DFT results

Compound	Space group	System	Theory	Result
IrPtNi2Si4 (iridium platinum nickel silicide)	Pm	-	PBEsol	E_f -0.7 eV per atom
ZrTi2N3	I4/mmm	neutral Ti-on-Zr antisite, 30-atom cell	BLYP	near-Fermi-level density of states (DOS, window half-width ≈ 0.4 eV) 0.423 states/eV per atom